Calculated properties

According to r²SCAN with spin–orbit coupling, CeLi₂N₂ (space group P3̄m1) (remark: The undoped crystal's own electrons and holes change the coefficient by 10 μV/K or more up to 10¹⁸ per cm³ at 900 K, and the second set's often at heavier doping and lower temperature too. Those values hang on the gap, and on giving electrons and holes the same relaxation time. r2SCAN usually makes a gap too narrow. HSE06 gives these bands a gap of 2.68 eV) has a S (undoped, 900 K) of 785 uV/K.

According to r²SCAN with spin–orbit coupling, HoD3-type H₃Tb (remark: The undoped crystal's own electrons and holes change the coefficient by 10 μV/K or more up to 10¹⁹ per cm³ at 300 K, up to 10¹⁹ at 600 K and up to 10²⁰ at 900 K, and the second set's often at heavier doping and lower temperature too. Those values hang on the gap, and on giving electrons and holes the same relaxation time. r2SCAN can close a real gap. In the DFT code and without spin-orbit coupling, HSE06 gives these bands a gap of 0.27 eV) has a S (undoped, 300 K) of 16 uV/K, a S (undoped, 600 K) of 16 uV/K and a S (undoped, 900 K) of 15 uV/K.

At the HSE06 with spin–orbit coupling level, Ag3AsO4 (space group C2/c) shows a S (undoped, highest-σ direction, 900 K) of -564 uV/K, an undoped Seebeck coefficient along the second-best conducting direction at 900 K of -552 uV/K and a S (undoped, third-best conducting axis, 900 K) of -554 uV/K.

According to HSE06 with spin–orbit coupling, As₂BaMgSr (space group Cmc2₁) has a S (undoped, 900 K) of -330 uV/K.